At the r²SCAN+U level, Li4Co3Fe(PO4)4 (space group Pm) shows a G-modulus of 54 GPa and a Young's modulus of 138 GPa. At the the Bethe-Salpeter equation for an X-ray absorption spectrum (on r²SCAN's bands) level, BaS2 (space group C2/c) shows a BSE absorption cross-section at the first S K-edge peak of 0.32 Mb. According to r²SCAN, cubic RhSbS (space group P2<sub>1</sub>3) has a r2SCAN electronic dielectric constant of 17.66. At the r²SCAN level, tetragonal Ag<sub>2</sub>MgGeO<sub>4</sub> (space group I-4) shows an electronic dielectric constant of 4.13, a lowest Γ-point optical vibrational wavenumber of 45 cm⁻¹, a highest zone-centre vibrational frequency including the LO shift of 786 cm⁻¹ and a dielectric factor 1/ε∞ − 1/ε0 in the Fröhlich coupling of 0.13932.